First-principles data

| compound | symmetry | case | theory | remark | result |
|---|---|---|---|---|---|
| CoSi | P213 | S trapped at a vacancy of Co | DFT (r2SCAN) | not checked against measurements; the small cell strains the interstitial, raising its energy | log10 of the vacancy concentration per host atom required to trap 50% of the S at 100 °C -43.9; log10 of the vacancy concentration per host atom required to trap 50% of the S at 400 °C -24.6; log10 of the vacancy concentration per host atom required to trap 50% of the S at 800 °C -15.7 |
| bare InN(10-10) | - | reaction Ga(CH3)3(g) → Ga(CH3)2* + CH3* (dissociative adsorption; Ga(CH3)2 goes to the N atom and CH3 to the In atom) at two top atoms that face each other across a trough (bare In and bare N), 1.61 nm² cell | rev-vdW-DF2//r2SCAN+rVV10 | not checked against measurements | adsorption energy before reaction (negative if bound) -1.54 eV; overall reaction energy, from the separated reactants to the product -1.82 eV |
| amorphous Ga-Zn oxide (Ga:Zn = 1:2) | - | Zn atom (bonded to 4 O; to 5 O without the defect; 2.16 Å from the defect) at an O vacancy (charge 0; the missing O was bonded to 1 Ga and 3 Zn; nearest metals Zn at 1.5 Å, Ga at 1.7 Å, Zn at 2.2 Å, Zn at 2.2 Å and Zn at 3.3 Å) | LAK on r2SCAN geometries | such values missed their lab check; a learned potential made the glass | electric quadrupole interaction constant C_Q(⁶⁷Zn) 24.7 MHz |
| non-crystalline Ga-Zn oxide of metal composition Ga:Zn = 1:5 | - | Ga atom (bonded to 4 O; 3.70 Å from the defect) at interstitial H (charge -1; as H on metal; nearest metals Zn at 1.6 Å, Zn at 1.7 Å, Zn at 2.5 Å, Zn at 3.0 Å and Ga at 3.0 Å) | DFT (r2SCAN) | not checked against measurements; a learned potential made the glass; usually not the lowest form at this charge; includes a lasting rearrangement of the glass; without the cell's charged background, about 0.2 eV higher per unit of positive charge; with the core hole its sign may differ | ΔE_B(Ga 1s, initial state) with respect to the pristine-film Ga average -0.13 eV; Ga 1s binding energy shift in the initial-state approximation, relative to the same atom without the defect 0.09 eV |
| elementary step PtCl2(CO)2* → PtCl(CO)2* + Cl* on the Si-precovered (15.8 per nm²) Si-terminated PtSi(011) surface, axes b < a < c | - | 1.58 nm² cell | harmonic transition-state theory on r2SCAN+rVV10//rev-vdW-DF2 | the same calculation in rev-vdW-DF2 missed its lab check on clean surfaces' barriers; the barrier may be too high, as the path starts above the reactants' lowest state; the saddle has no imaginary mode on a rigid slab; the search may have missed a lower arrangement of the layer; the saddle is mainly another motion than the bond's breaking; may be too fast, as any rise to the separated fragments isn't counted | log10 of the reaction probability per gas-surface collision at 300 °C 0.0 |
| 4H-SiC | - | vacancy–H complex (Vac_{Si}–H_{i}), on the hexagonal site of Si, net spin 2 μB at charge -1 and 1 μB at charge -2, in a metastable form at charge -2 | HISS | the spin is unsure | ΔQ in the one-dimensional configuration coordinate diagram (-1/-2) 1.37 amu^½ Å; maximum ionic displacement between the -1 and -2 charge states 0.13 Å |
| gaseous RhMeCl2 | - | name: dichloro(methyl)rhodium | binary-encounter-Bethe (BEB) theory on G0W0 levels//ωB97X-D3(BJ) | not checked against measurements; a ground state's spin is unsure | total electron ionization cross section at 70 eV 15.8 Å²; total electron ionization cross section at 100 eV 15.3 Å²; total electron ionization cross section at 200 eV 12.2 Å²; total electron ionization cross section at 500 eV 7.17 Å²; total electron ionization cross section at 1000 eV 4.35 Å² |
| TaN | Fm-3m | isolated 0.66 nm thick (100) slab, 3 atomic layers, 300 K, current along [011] | RPBE on rescaled r2SCAN geometries | not checked against measurements | conductance per unit width in the ballistic limit (Fermi energy shifted by -0.2 eV) 12.6 G₀/nm; conductance per unit width in the ballistic limit (Fermi energy shifted by -0.1 eV) 14.2 G₀/nm; conductance per unit width in the ballistic limit (Fermi energy shifted by +0.1 eV) 14.6 G₀/nm; conductance per unit width in the ballistic limit (Fermi energy shifted by +0.2 eV) 13.9 G₀/nm |